With r2SCAN+rVV10, we obtain for NbI3Cl2 (Imm2) a magnetic moment of 0.00 μB per atom. Calculations on Au2PtTi (Pmmn) with r2SCAN yield a magnetic moment of 0.00 μB per atom. Calculations on strontium chlorite (C2) with r2SCAN yield a magnetic moment of 0.00 μB per atom. With r2SCAN, we obtain for CsH3Mg (P63/mmc) a magnetic moment of 0.00 μB per atom. With r2SCAN, we obtain for B2HfTiZn (Amm2) a magnetic moment of 0.00 μB per atom. With r2SCAN, we obtain for CaSmCuCoO6 (Cm) (remark: 4f moments left out) a magnetic moment of 0.00 μB per atom. Calculations on AsBiHf2Ir2 (P-4m2) with r2SCAN+rVV10 yield a magnetic moment of 0.00 μB per atom. Calculations on SrMg5SbAs3 (P3m1) with r2SCAN+rVV10 yield a magnetic moment of 0.00 μB per atom. With r2SCAN, we obtain for Ni2P2Tb (I4/mmm) (remark: 4f moments left out) a magnetic moment of 0.00 μB per atom. With r2SCAN, we obtain for cesium fluoborate (P4/n) a magnetic moment of 0.00 μB per atom. With r2SCAN, we obtain for Pd2PtTi (I4/mmm) a magnetic moment of 0.00 μB per atom. With r2SCAN+rVV10, we obtain for Cs2TiBr6 (Fm-3m) a magnetic moment of 0.00 μB per atom.